tetragonal TaV₂Mo₂Si₁₀ [I4/mmm] was studied in r2SCAN, where its formation energy per atom equals -0.41 eV/atom. Within PBEsol, orthorhombic V₅AuC₂ [Immm] is found to have a formation energy per atom of -0.39 eV/atom. rhombohedral Mg₅Hg₂Se₇ [R3m] was studied in HSE06, where its formation energy per atom equals -1.09 eV/atom. tetragonal Sc₄LiAg₃ [P4/mmm] was studied in r2SCAN, where its formation energy per atom equals -0.17 eV/atom. Tl2Cu2SnSe4 [C2/m] was studied in r2SCAN, where its formation energy per atom equals -0.40 eV/atom. Within r2SCAN, rhombohedral Mg₄Rh₂PtAu [R3̄m] is found to have a formation energy per atom of -0.68 eV/atom. Within LDA, trigonal Ti₃S₅Se [P3m1] (remark: doubtful: it includes the strain energy of another functional's geometry) is found to have a formation energy per atom of -1.36 eV/atom. tetragonal Rb₂ZnGeSe₄ [P4₂/mcm] was studied in r2SCAN, where its formation energy per atom equals -0.82 eV/atom. rhombohedral MnZrO₃ [R3c] was studied in PBEsol, where its formation energy per atom equals -2.62 eV/atom. trigonal VTaCS₂ [P3m1] was studied in mBEEF (remark: doubtful: it includes the strain energy of another functional's geometry), where its formation energy per atom equals -0.82 eV/atom. Within LDA, rhombohedral BiAsS₃ [R3m] is found to have a formation energy per atom of -0.29 eV/atom. Within PBEsol, rhombohedral Co₃Sn₄ [R3̄m] is found to have a formation energy per atom of 0.00 eV/atom.